DFT results

At the r2SCAN+U level, Li2MnF4 (C2/c) (remark: the magnetic order is undecided) shows a magnetization M of 0.71 μB/atom.
According to DFT-HSE06, trigonal SrMg2P2 (P-3m1) has a magnetization M of 0.00 μB/atom.
According to DFT-r2SCAN, orthorhombic Au2SiO3 (P2_12_12_1) has a magnetization M of 0.00 μB/atom.
According to DFT-r2SCAN, LiRhIn2 (Fm-3m) has a magnetization M of 0.00 μB/atom.
According to r2SCAN+rVV10, monoclinic Cs2Sn2Se5 (C2/c) has a magnetization M of 0.00 μB/atom.
At the DFT-r2SCAN level, orthorhombic TlF3 (Pnma) shows a magnetization M of 0.00 μB/atom.
According to DFT-r2SCAN, tetragonal ThAsTe (P4/nmm) has a magnetization M of 0.00 μB/atom.
At the DFT-r2SCAN level, hexagonal MoAl2 (P6_222) shows a magnetization M of 0.00 μB/atom.
According to r2SCANh, spinel Ni2GeO4 has a magnetization M of 0.00 μB/atom.
At the r2SCAN+rVV10 level, trigonal Bi4As2S3 (P-3m1) shows a magnetization M of 0.00 μB/atom.
According to DFT-r2SCAN, rhombohedral VMo2C2 (R-3m) has a magnetization M of 0.00 μB/atom.
At the r2SCANh level, monoclinic Be8Ge8SbAs3P12 (C2) shows a magnetization M of 0.00 μB/atom.
At the DFT-r2SCAN level, tetragonal Y2Rh (I4/mcm) (remark: the magnetic order is undecided) shows a magnetization M of 0.15 μB/atom.
At the DFT-r2SCAN level, Ga5Pb (Cmmm) shows a magnetization M of 0.00 μB/atom.
According to r2SCAN+rVV10, orthorhombic ScGe (Cmcm) has a magnetization M of 0.00 μB/atom.
According to DFT-r2SCAN, C11b HfPd2 has a magnetization M of 0.00 μB/atom.
According to DFT-r2SCAN, tetragonal Y2Cu2Cd (P4/mbm) (remark: the magnetic order is undecided) has a magnetization M of 0.06 μB/atom.
At the DFT-r2SCAN level, Ti4WC4N (R-3m) shows a magnetization M of 0.00 μB/atom.
According to r2SCAN+U, NiAsO3 (P1) has a magnetization M of 0.00 μB/atom.
According to DFT-r2SCAN, Pt5AlSb (P4/mmm) has a magnetization M of 0.00 μB/atom.
According to DFT-r2SCAN, triclinic Mg8GaSb7F40 (P1) has a magnetization M of 0.00 μB/atom.
According to DFT-r2SCAN, orthorhombic Mn3Ni (Pmm2) (remark: the magnetic order is undecided) has a magnetization M of 0.00 μB/atom.
According to DFT-r2SCAN, rhombohedral Ba2Mg16Ga (R3m) has a magnetization M of 0.00 μB/atom.
At the r2SCANh level, triclinic Ti6Nb17MoO36 (P1) (remark: the magnetic order is undecided) shows a magnetization M of 0.02 μB/atom.